Computed values

DFT-HSE06 gives germanium substituting for zirconium in monoclinic ZrO₂ (charge -1, spin 1/2, about C1 symmetry, nucleus: Zr with 7 O at 2.04 to 2.28 Å, 3.65 Å from the atom with the most spin) (remark: this charge is never the stable one; the isotropic part is numerically unsure by about 3 MHz; the isotropic part lacks core polarization) an a_iso(⁹¹Zr) of -7.00 MHz.